First-principles data

| formula | symmetry | system | theory | remark | result |
|---|---|---|---|---|---|
| bare wz-ZnO(10-10) slab | - | etch step Cl2(g) → Cl (on 1 O and 1 Zn) + Cl (on 2 Zn), with the surface's Zn-O formed, and Zn-O parted (Cl2 breaking its Cl-Cl bond), A_cell = 1.34 nm² | RPBE//r2SCAN+rVV10 | not checked against measurements; a lower path may exist | energy barrier from the adsorbed reactants to the transition state 0.24 eV; relative TS energy (separated reactants = 0) -0.02 eV; E_a,rev 0.56 eV |
| amorphous In-Ga oxide (In:Ga = 1:5) | - | O atom (bonded to 3 Ga; 3.11 Å from the defect) at interstitial H (charge -1; as a hydroxyl; nearest metals Ga at 2.3 Å, Ga at 2.6 Å, In at 2.7 Å, Ga at 2.8 Å and Ga at 3.1 Å) | DFT (r2SCAN) | such values missed their lab check; a learned potential made the glass; metals trap two of the electrons, and in HSE06 such forms are almost never as stable as charge +1 | C_Q(¹⁷O) -5.56 MHz; electric-field-gradient (EFG) asymmetry η 0.81 |
| zinc-blende GaAs | - | C_As–V_As complex, net spin moment: 0 μB for charge 0, 1 μB for charge -1, metastable defect configuration for charge 0 | r2SCAN + one-dimensional multiphonon theory with HSE06 coupling | one charge is never the lowest (negative U); such values missed their lab check badly, and real capture can be far faster | direct multiphonon electron capture cross-section at 300 K, charge state 0 2.4e-16 cm² |
| single Mn adatom at an A step (with a square microfacet) of Rh(111) | - | - | DFT (PBEsol) | the same calculation in r2SCAN+rVV10 missed its lab check on metal adatoms | adatom adsorption energy at the lower step edge, referenced to the isolated atom (negative if bound) -4.963 eV |
| gaseous Sn(OEt) | - | name: ethoxotin | binary-encounter-Bethe (BEB) theory on G0W0 levels//ωB97X-D3(BJ) | not checked against measurements | electron-impact total ionization cross section (TICS) at 8 eV 0.390 Å²; electron-impact total ionization cross section (TICS) at 10 eV 0.955 Å²; electron-impact total ionization cross section (TICS) at 12 eV 1.77 Å²; electron-impact total ionization cross section (TICS) at 15 eV 3.28 Å²; electron-impact total ionization cross section (TICS) at 20 eV 6.00 Å²; electron-impact total ionization cross section (TICS) at 30 eV 9.57 Å² |
| cubic Ni | Fm-3m | open ledge with line direction [11-2] on the (111)-oriented surface, no reconstruction, monolayer-high, from the (465) vicinal surface with 12.2 Å wide terraces | r2SCAN+rVV10 on rescaled PBEsol geometries | this method missed its lab check | formation energy per step-edge period 887 meV; step energy per unit length 208.7 meV/Å |
| gaseous GeMe(OH) | - | name: hydroxo(methyl)germanium | binary-encounter-Bethe (BEB) theory on G0W0 levels//ωB97X-D3(BJ) | this method missed its lab check | σ_max (total electron-impact ionization) 9.01 Å² |
| OH-terminated m-ZrO2(001) (7.5 bridging OH nm⁻²) | - | C atom (in C8H26HfN4; bonded to 3 H and N; one of 8 alike) of reacted Hf(NMe2)4 (turned into C8H26HfN4 (with H2 from the slab, on O)), 0.93 nm⁻² coverage | r2SCAN on r2SCAN+rVV10 geometries | other products may be lower | Bader effective charge of carbon in the ground state 0.44 e; Bader charge of C with the core hole (hole charge included) -0.72 e; number of electrons gained by the adsorbate on core-hole formation from Bader analysis, which overestimates the charge transfer 0.15; range of initial-state C 1s core-level shifts among like atoms (max − min) 0.46 eV |
| amorphous In-Ga oxide (In:Ga = 1:1) | - | Ga atom (bonded to 5 O at 1.85 to 2.20 Å), defect-free, quenched sample 6 | LAK on r2SCAN geometries | such values missed their lab check; a learned potential made the glass | nuclear quadrupole coupling constant C_Q of ⁷¹Ga 22.3 MHz |
| orthorhombic Ta3N5 | Cmcm | Rh_Ta defect, site 8f (6 × N, mean bond length 2.09 Å) | G₀W₀@r2SCAN + r2SCAN relaxation energies | less sure for a partly filled d or f shell; a charge may not be stable; not converged with the cell's size; not checked against measurements | E(5+/4+) - E_VBM 0.11 eV; E(4+/3+) - E_VBM 0.41 eV; E(3+/2+) - E_VBM 0.51 eV |
| polar orthorhombic (Pca21) Hf0.5Zr0.5O2 with uncompensated vacancies on 1.56% of the O sites | - | (111) film at -2% biaxial strain, one quasi-random Hf16Zr16O63 cell, uniform polarization reversal through the tetragonal structure | DFT (PBEsol) | the same calculation in r2SCAN+rVV10 missed its lab check; real films switch at far lower fields | intrinsic coercive field from the maximum slope of the switching path, forward 11.1 MV/cm; intrinsic coercive field for backward switching, from the steepest slope of the energy path 12.2 MV/cm |
| reaction ScCp3* → Sc(cyclo[CCHCHCHCH])Cp2* + H* on Al/Sc-terminated Al3Sc(111) precovered with 15.3 Al per nm² | - | slab cell with a surface area of 2.03 nm² | harmonic transition-state theory on rev-vdW-DF2 | this method missed its lab check on clean surfaces' barriers; the surface itself rearranges; the barrier may be too high, as the path starts above the reactants' lowest state; a lower path, on which other bonds change too, may exist; the barrier may be too low, as DFT didn't follow the whole path; may be too fast, as any rise to the separated fragments isn't counted | decadic logarithm of the forward rate coefficient in s⁻¹ at 200 °C 4.1; decadic logarithm of the forward rate coefficient in s⁻¹ at 300 °C 5.5; decadic logarithm of the forward rate coefficient in s⁻¹ at 400 °C 6.5 |
| TaN | P-6m2 | Na migration by the vacancy mechanism, on Ta's site, paired with a vacancy of Ta | RPBE on r2SCAN geometries | not checked against measurements; a structure wasn't relaxed in its final electronic state | vacancy–solute binding energy, positive for attraction 0.85 eV |
| NiSi2 | Fm-3m | H migration by the interstitial mechanism, no tunneling, under 1 bar of H2, as if the solution stayed dilute and no compound formed | r2SCAN + harmonic transition-state theory | not checked against measurements; reaching this path from the most stable site may cost more | log₁₀ of the permeability Φ (atoms m⁻¹ s⁻¹) at 100 °C -6.7; log₁₀ of the permeability Φ (atoms m⁻¹ s⁻¹) at 400 °C 4.8; log₁₀ of the permeability Φ (atoms m⁻¹ s⁻¹) at 800 °C 10.2 |
| SiMe3(NMe2) adsorbed on InP(100)-(2×2), ending in P dimers with one H each | - | molecular adsorption, coverage 0.72 nm⁻² | r2SCAN+rVV10 | - | Bader net charge on the adsorbed molecule or its fragments 0.01 e; vacuum level shift ΔE_vac due to adsorption -0.37 eV |
| Al(CH3CH(CH2)CH3)(iPr-amd) adsorbed on Al-terminated Ni2Al3(10-11) | - | iPr-amd: N,N'-diisopropylacetamidinate | rev-vdW-DF2 | this method missed its lab check | formation energy relative to Al(s), CH4(g), NH3(g) and H2(g) 6.05 eV |